Simulation summary

Within HSE06, the (100) tetragonal CaPtSiGe2 surface (I4mm) (13.1 Å thick film) is found to have a WF of 4.16 eV.
the (010) orthorhombic Hf3NbCN2 surface (Imm2) (9.0 Å thick film) was studied in r²SCAN+SOC, where its WF equals 3.09 eV.
the (110) tetragonal ordered Hf0.2Zr0.8C surface (I4/mmm) (7.0 Å thick film) was studied in r²SCAN, where its WF equals 3.74 eV.
Within r²SCAN, the (001) surface of tetragonal ZrCo4Ge6 (zirconium cobalt germanide) (I-42m) (12.8 Å thick film) is found to have a WF of 5.07 eV.
Within HSE06, the (100) surface of V7Cr (I4/mmm) (8.3 Å film) is found to have a WF of 4.95 eV.
Within r²SCAN, the (110) surface of Mg4Y5Zn (P4/mmm) (10.3 Å film) is found to have a WF of 3.59 eV.
Within vdW-DF-cx, the (101) surface of tetragonal V5W4Cr intermetallic (P4/mmm) (11.8 Å thick film) is found to have a WF of 3.43 eV.
The (001) surface of PtN2 (Pa-3) (12.0 Å film) was studied in HLE17, where its WF equals 6.12 eV.